Calculated properties

1. ScCu2Al (Fm-3m), neutral Cu-on-Al antisite, 32-atom cell, from the pure elements: PBEsol formation energy 1.3 eV
2. tetragonal CaInAs (No. 129): OFR2 (remark: doubtful: it includes the strain energy of another functional's geometry) formation energy -0.8 eV/atom
3. Zr2AuAg (I4/mmm), (100) surface, 4.2 Å film: HISS work function 3.6 eV
4. TaTiP2 (Pc): PET-OMat-S (machine-learned potential) formation energy -1.0 eV/atom
5. Ti3TaRu2 (P4/mmm): HSE06 (remark: doubtful: it includes the strain energy of another functional's geometry) formation energy -0.7 eV/atom
6. tetragonal Ti2Co (No. 139): PBEsol net magnetic moment 0.1 μB/atom
7. tetragonal MgCu2Zn4(100) surface (No. 139), 9.5-Å-thick slab: r²SCAN+D4 (remark: doubtful) density of states within about 0.2 eV of the Fermi level 0.234 states/eV per atom
8. rhombohedral Ir3Co2 (No. 166): PBEsol elastic constant C13 150.0 GPa, elastic constant C33 590.8 GPa, elastic constant C44 165.8 GPa, largest spin moment on one atom 1.422 μB, Poisson's ratio (Hill average) 0.244, longitudinal speed of sound in a polycrystal 5.646 km/s